Crystal & Symmetry & Theory & Result \\
\hline
Ca$_3$AgAl$_8$ & R3m & r2SCAN & ⟨q$_{Bader}$⟩(Ca) 1.28 e; ⟨q$_{Bader}$⟩(Ag) -0.54 e; ⟨q$_{Bader}$⟩(Al) -0.41 e \\
Zn2V3O8 & P63mc & r2SCAN+U & ⟨q$_{Bader}$⟩(Zn) 1.40 e; ⟨q$_{Bader}$⟩(V) 2.19 e; ⟨q$_{Bader}$⟩(O) -1.17 e \\
Cs$_4$AmO$_5$ & I4 & r2SCAN & ⟨q$_{Bader}$⟩(Cs) 0.83 e; ⟨q$_{Bader}$⟩(Am) 2.42 e; ⟨q$_{Bader}$⟩(O) -1.14 e \\
AuSb$_2$S$_2$ & P2$_1$/m & r2SCAN+rVV10 & ⟨q$_{Bader}$⟩(Au) -0.37 e; ⟨q$_{Bader}$⟩(Sb) 1.02 e; ⟨q$_{Bader}$⟩(S) -0.84 e \\